Calculated properties

When a shorted capacitor of polar (Pca21) Hf0.5Zr0.5O2 (001) on Ti-ended TiN(111) and under Mo(110) (8 cation planes thick, ordered alloy, rock-salt TiN and bcc Mo strained to fit the film, abrupt single-domain model, polarization counted from cubic fluorite, polarized toward the top interface, at the interface that the polarization points away from) is calculated with r²SCAN+rVV10 (remark: not checked against measurements), the area-normalised count of contacts from film oxygen to electrode titanium is 22.7 per nm², the minimum O(film)–Ti(electrode) interatomic distance d_min is 2.07 Å, the ⟨d⟩ of O(film)–Ti(electrode) contacts is 2.15 Å, the area-normalised count of contacts from film zirconium to electrode titanium is 12.6 per nm², the minimum Zr(film)–Ti(electrode) interatomic distance d_min is 2.93 Å and the ⟨d⟩ of Zr(film)–Ti(electrode) contacts is 3.43 Å.